Computed values

## gaseous NiF(iPr-amd)⁺, quartet, cation of: (N,N'-diisopropylacetamidinato)fluoronickel
r²SCAN-D4//ωB97X-D3(BJ) results
remark: the doublet is spin-contaminated, so the true gap may differ much; a ground state's spin is unsure
ΔEel(quartet → doublet): 0.13 eV